Calculated properties

Compound; Symmetry; Case; Theory; Result
Mg4SeTe3; P-4m2; As substituting for Se, 1 in 4; GGA-PBEsol; "a 4.541 angstrom; unit cell dimension c 12.22 angstrom; average distance from the dopant site to its 4 nearest neighbors 2.625 angstrom; volume change per atom 0.186 %"
AuIn2Sn2; No. 42; -; GGA-PBEsol; "a 4.641 angstrom; unit-cell edge length b 4.743 angstrom; unit cell dimension c 21.74 angstrom; density 9.217 g/cm3; average nearest-neighbor distance 3.097 angstrom; shortest interatomic distance 2.936 angstrom"